Computed values

1. PbAgLa in #186: r²SCAN density 9.10 g/cm³, energy above competing phases -63 meV/atom, cohesive energy 3.82 eV/atom, states at Fermi level 0.07 per eV per atom
2. Fe8Mn3MgO16 in #160: r2SCAN+U density 4.83 g/cm³, energy above competing phases 4 meV/atom
3. BeMnCl4 in Cmcm: r2SCAN+rVV10 density 2.75 g/cm³, energy above competing phases 44 meV/atom, cohesive energy 3.74 eV/atom
4. Be4Si2O7F2 in #44: GGA-PBE density 2.37 g/cm³, energy above competing phases 21 meV/atom, cohesive energy 6.06 eV/atom
5. Mn3Li3Cs2O8 in #22: r2SCAN+U density 2.97 g/cm³, energy above competing phases 378 meV/atom
6. LuBiO2Cl2 in P4mm: r2SCAN+rVV10 density 7.89 g/cm³, energy above competing phases 25 meV/atom, cohesive energy 4.99 eV/atom
7. Al3Ni5La8I3 in #187: r²SCAN density 5.49 g/cm³, energy above competing phases 22 meV/atom, cohesive energy 4.36 eV/atom, states at Fermi level 0.46 per eV per atom
8. Mg5Cu2Rb4S8 in #111: r²SCAN density 3.06 g/cm³, energy above competing phases 29 meV/atom, cohesive energy 3.62 eV/atom
9. BiKSe2 in #166: r2SCAN+rVV10 density 5.63 g/cm³, energy above competing phases -66 meV/atom, cohesive energy 3.15 eV/atom
10. SrPt2Al4Sn in P4mm: GGA-PBE density 7.11 g/cm³, energy above competing phases 60 meV/atom, cohesive energy 4.47 eV/atom, states at Fermi level 0.36 per eV per atom
11. Fe2S3 in #12: r²SCAN density 3.75 g/cm³, energy above competing phases 76 meV/atom, cohesive energy 4.10 eV/atom, states at Fermi level 0.06 per eV per atom [measured: Fe2S3 (phase not stated): density = 4.3 g/cm³ (given as specific gravity)]
12. Ir2Fe3 in #83: r²SCAN density 13.83 g/cm³, energy above competing phases 27 meV/atom, cohesive energy 5.81 eV/atom, states at Fermi level 0.40 per eV per atom
13. VNiO3 in #2: r2SCAN+rVV10 density 5.45 g/cm³
14. BeIr2AcB in #43: GGA-PBE density 12.45 g/cm³, energy above competing phases -54 meV/atom, cohesive energy 6.33 eV/atom, states at Fermi level 0.24 per eV per atom
15. Mo3CsTe6 in #11: r2SCAN+rVV10 density 6.03 g/cm³, energy above competing phases 38 meV/atom, cohesive energy 3.82 eV/atom, states at Fermi level 0.32 per eV per atom
16. Pd2HgSe3 in #164: r²SCAN density 8.50 g/cm³, energy above competing phases -25 meV/atom, cohesive energy 3.08 eV/atom, states at Fermi level 0.14 per eV per atom
17. AuRbI3 in #12: r2SCAN+rVV10 density 5.54 g/cm³, energy above competing phases -10 meV/atom, cohesive energy 2.55 eV/atom
18. MnCu4In in F-43m: r²SCAN density 8.53 g/cm³, cohesive energy 3.59 eV/atom, states at Fermi level 0.30 per eV per atom
19. V3CrLiO5 in #11: r2SCAN+U density 5.12 g/cm³, energy above competing phases 45 meV/atom
20. Cr2TlTe4 in #227: r²SCAN density 6.38 g/cm³, energy above competing phases 37 meV/atom, cohesive energy 2.97 eV/atom, states at Fermi level 0.21 per eV per atom
21. HfMoO7Te in #156: r2SCAN+D4 density 5.90 g/cm³, energy above competing phases 61 meV/atom
22. Sc5OsTl3 in P63/mcm: r²SCAN density 8.47 g/cm³, cohesive energy 4.23 eV/atom, states at Fermi level 0.80 per eV per atom
23. Al2TeO6 in #136: GGA-PBE density 5.13 g/cm³, energy above competing phases -102 meV/atom, cohesive energy 5.21 eV/atom
24. TiMnO4 in #12: r2SCAN+U density 3.82 g/cm³, energy above competing phases 43 meV/atom